First-principles data

According to BLYP, hexagonal Nb<sub>4</sub>LiAlC<sub>2</sub> (space group P-6m2) (remark: doubtful: it includes the strain energy of another functional's geometry) has a ΔH<sub>f</sub> of -0.4 eV/atom.